{"compound": "beta-Si3N4", "space_group": "P63/m", "system": "Si on N's site next to a vacancy of N, on the N site with 3 Si neighbours at a mean 1.73 Å and the N site with 3 Si neighbours at a mean 1.74 Å, net spin 0 μB at charge +2 and 1 μB at charge +1, in a metastable form at charge +2", "method": "HISS", "remark": "such values missed their lab check", "E_rel (q = +2, from the q = +1 geometry) [eV]": 1.10, "electron–phonon coupling strength (Huang–Rhys factor) in charge state +2, from the geometry of charge state +1": 25, "accepting-mode phonon energy ħΩ for charge state +2, along the +2/+1 configuration coordinate [meV]": 39, "E_rel (q = +1, from the q = +2 geometry) [eV]": 1.20, "electron–phonon coupling strength (Huang–Rhys factor) in charge state +1, from the geometry of charge state +2": 24, "accepting-mode phonon energy ħΩ for charge state +1, along the +2/+1 configuration coordinate [meV]": 45}